DFT results

We ran r²SCAN on a neutral Cd interstitial in CdHgSe2 [I-42d] (32-atom cell) and found that its maximum change in position of a host atom is 2.993 angstrom.
We ran LDA on SrMnSi [P4/nmm] and found that its net magnetic moment μ is 0.62 μB per atom.
We ran HSE on a neutral Kr interstitial in orthorhombic CsPbCl3 [Pnma] (40-atom cell) and found that its calculated largest energy gap near the Fermi level is 3.339 eV and its calculated energy gap between occupied and unoccupied states is 3.339 eV.
We ran GGA-PBEsol on the (111) surface plane of cubic Rh6Al2B [Fm-3m, cubic] (13.5 Å film) and found that its DOS within ~0.2 eV of E_F is 0.730 states/eV per atom.
When Sn-site W in Cu3Au-type Pt3Sn (1 in 8) is calculated with GGA-PBEsol (remark: doubtful), the substitution energy is 1.05 eV.
We ran LDA on Ga-site Ge in orthorhombic CaMg5Ga2 [Immm, orthorhombic] (1 in 6) and found that its DOS within ~0.4 eV of E_F is 0.373 states/eV per atom.
We ran LDA on Mn3Cr5Fe3Si5 [R3m] (remark: doubtful) and found that its net magnetic moment μ is 0.07 μB per atom.
We ran PET-OMAD-S (machine-learned potential) on orthorhombic Mg2PtPd3 [Cmmm, orthorhombic] and found that its cell volume per atom is 15.2 A^3/atom.
We ran rVV10 on PdNb2S2Se4 [C2/m] and found that its DOS within ~0.2 eV of E_F is 0.194 states/eV per atom.
When Nb-site Mg in rhombohedral potassium niobate [R3m, rhombohedral] (14.3% Mg) is calculated with MS2, the total spin magnetic moment of the cell is 3 μ_B and the maximum site-projected spin moment is 0.184 μ_B.
We ran GGA-PBEsol on the (001) surface plane of cubic neptunium nitride [Fm-3m, cubic] (9.6 Å film) and found that its mean nearest-neighbour distance is 2.325 angstrom, its extent of the slab's atomic coordinates along the surface normal is 7.110 angstrom and its shortest interatomic distance is 2.285 angstrom.
We ran MS-PBEl on the (010) surface plane of monoclinic ordered Mg0.75Zn0.25O [Cm, monoclinic] (8.2 Å film) (remark: doubtful: it includes the strain energy of another functional's geometry) and found that its surface energy γ is 1.27 J m⁻².